DFT results

DFT (PBEsol) predicts that HfSn$_2$GeN$_4$ (space group Cm) has a cell parameter a of 9.396 Å, a b-axis length of 5.806 Å, a unit-cell parameter c of 5.278 Å and a conventional unit-cell parameter β of 122.8 °.